Rh11VO18 [P-3]
functional: r2SCAN+U
E_form: -1.1 eV per atom

Cd2InAsS2(010) surface [Imm2, #44]
functional: r2SCAN meta-GGA
VBM depth below vacuum: 5.4 eV

Ca4CrV3O12 [P-1, #2]
functional: r2SCAN+U
modulus of elasticity in shear: 107 GPa
modulus of elasticity: 270 GPa

BaW6Br3Cl11 [R3, #146]
functional: r2SCAN meta-GGA
compression modulus: 6 GPa